- CuPt-ordered InAlP2 [R3m], tin dopant on a phosphorus site (next to 3 Al and 1 In), site fraction 1/14: optB86b-vdW (remark: doubtful: the moment doesn't fit the electron count, so bands are partly filled on this k-mesh) net spin moment of the cell 0.776 μB, largest spin moment on one atom 0.134 μB
- MgZn3O4 [P3m1], gallium dopant on a zinc site (site 1 of 3), site fraction 1/12: PBEsol (remark: doubtful: it includes the strain energy of another functional's geometry) substitution energy -0.21 eV
- MoOSe [P213], neutral Mo-on-Se antisite, 24-atom cell: PBEsol mean outward shift of the defect site's first shell of neighbours 0.040 Å, largest shift of a host atom 0.333 Å
- SrSnCO [P3m1]: PBEsol lattice constant a 3.742 Å, lattice constant c 6.150 Å
- MgPbO2 [P4/nmm], neutral antisite magnesium on the lead sublattice, 32-atom supercell, elemental reference states: PET-OMat-S (machine-learned potential) formation energy -2.01 eV
- Ga5AsSb4 [I-4m2], (100) surface, 8.7 Å slab: PBE surface energy 0.45 J/m²
- BaTl2 [P63/mmc], (11-20) surface, 5.2 Å film: PET-OMAD-S (machine-learned potential) surface energy 0.59 J/m²
- Al8P3As2Sb3 [P3m1], tin dopant on an arsenic site (site 2 of 2), site fraction 1/6: PBE (remark: doubtful) net spin moment of the cell 0.133 μB, largest spin moment on one atom 0.014 μB
- GaInAsBi [P3m1], (11-20) surface, 6.5 Å slab: PBEsol ionization energy 4.64 eV
- α-quartz beryllium fluoride [P3_121], (0001) surface, 10.4 Å slab: PBE0@PBE ionization energy 11.94 eV
- Sn14GeC [F-43m]: LDA volume 30.3 Å³ per atom
- MgZnO2 [Cm], (010) surface, 6.5 Å slab: PBEsol surface energy 1.25 J/m²
- sphalerite-type cadmium selenide, neutral selenium vacancy, 32-atom simulation cell, Se-rich chemical potentials: PBE+D4 (remark: doubtful: it includes the strain energy of another functional's geometry) formation energy 2.82 eV
- molybdenum mononitride [P6_3/mmc]: LDA (remark: doubtful: the average over energy may be far from the value at the Fermi level itself, and can even change the other way) density of states within about 0.4 eV of the Fermi level 0.424 states/eV per atom
- Ruddlesden-Popper barium orthostannate, (001) surface, 19.9 Å slab: vdW-DF-cx electron affinity 1.20 eV
- Al2GeSiO7 [Cm], (010) surface, 11.8 Å slab: MACE-MPA-0+D3(BJ) (machine-learned potential) surface energy 1.92 J/m²
- B2 LuAu [Pm-3m]: PBE density of states within about 0.4 eV of the Fermi level 0.522 states/eV per atom
- Sc2CN [P4/mmm], (110) surface, 4.6 Å slab: r2SCAN work function 4.18 eV
- PdSi [P4/nmm], (001) surface, 5.0 Å film: PBE surface energy 0.98 J/m²
- CoNi2Cl5Br [Cm]: vdW-DF2 magnetic moment 0.78 μB per atom
- fluorite-type PtAl2 [Fm-3m], (110) surface, 6.3 Å film: MACE-MPA-0 (machine-learned potential) surface energy 1.14 J/m²
- TiTaSi2 [R-3m]: PET-OMat-S (machine-learned potential) formation energy -0.28 eV per atom
- CoNi2Cu2 [I4/mmm], (110) surface, 7.0 Å slab: EAM (force field) surface energy 1.76 J/m²
- Nb4CP3 [P3m1], S substituting for P (site 3 of 6), 5.56% S: r2SCAN density of states within about 0.4 eV of the Fermi level 0.455 states/eV per atom
- Mo3WS5Se3 [P3m1], neutral antisite tungsten on the molybdenum sublattice (site 3 of 3), 36-atom supercell, elemental reference states: PBE+D3(BJ) formation energy 0.25 eV
- Hf2TiC3 [P-3m1], (10-10) surface, 8.3 Å slab: PBEsol surface energy 4.17 J/m²
- FeB-type YNi, (010) surface, 4.1 Å slab: PET-MAD-S 1.6 (machine-learned potential) surface energy 1.34 J/m²
- Na2Ag2TeSe [P4mm]: PBEsol bulk modulus 36 GPa
- NiCuAl3 [P3m1], cobalt dopant on a nickel site, site fraction 1/6: PBE lattice constant a 4.105 Å, lattice constant c 4.922 Å, mean distance from the doped site to its 11 nearest neighbours 2.555 Å, change in volume per atom -0.180 %
- TiGeO4 [Cmmm], (010) surface, 6.5 Å film: HSEsol calculated smallest direct gap 3.307 eV
- La3Y3Ta2O14 [Pm]: HSE06 calculated band gap 5.07 eV
- AgAl5 [C2/m], (100) surface, 21.0 Å slab: WC (remark: doubtful) density of states within about 0.2 eV of the Fermi level 0.384 states/eV per atom